Simulation summary

| Formula | Space group | Case | Functional | a-axis lattice thermal conductivity of a single 100 nm grain [W/(m·K)] | Phonon thermal conductivity in the b direction inside one 100 nm grain [W/(m·K)] | κ$_{L}$ ∥ c (within one 100 nm grain) [W/(m·K)] |
|---|---|---|---|---|---|---|
| orthorhombic dilithium acetylide | Immm, #71 | evaluated at temperature T = 300 K | r²SCAN | 7.6 | 13 | 8.3 |
| RbLi₂Ga₂(BO₃)₃ | P2/c | at 600 K | r²SCAN | 1.3 | 1.5 | 1.1 |
| monoclinic platinous nitrate | P2$_{1}$/c, #14 | evaluated at temperature T = 300 K | r²SCAN+rVV10 | 1.6 | 3.1 | 4.7 |
| monoclinic barium selenate | P2$_{1}$/c, #14 | evaluated at temperature T = 300 K | r²SCAN | 1.6 | 1.1 | 1.4 |